First-principles data

Crystal, Space group, System, Functional, Mass-weighted displacement ΔQ between the charge states (0/-1) [amu^½ Å], Largest displacement of an atom between the charge states (0/-1) [Å]
monoclinic hafnium dioxide, #14, "Se_O, on the O site with 3 Hf neighbours at a mean 2.08 Å, net spin 0 μB at charge 0 and 1 μB at charge -1", DD-r2SCAN, 2.60, 0.19